DFT results

C on O's site next to La on Hf's site in monoclinic HfO2 [P21/c] (charge +2, spin 1/2, on the O site with 3 Hf at a mean 2.08 Å, about C1 symmetry, nucleus: Hf with 7 O at 2.04 to 2.26 Å and 1 C at 2.47 Å, 2.47 Å from the atom with the most spin) was studied in HSE06 (remark: the isotropic part lacks core polarization), where its ¹⁷⁷Hf A-tensor eigenvalue of smallest magnitude equals -6.93 MHz, its hafnium-177 hyperfine interaction tensor eigenvalue with the middle absolute value equals -11.4 MHz and its largest-magnitude principal value of the ¹⁷⁷Hf hyperfine tensor equals -12.8 MHz.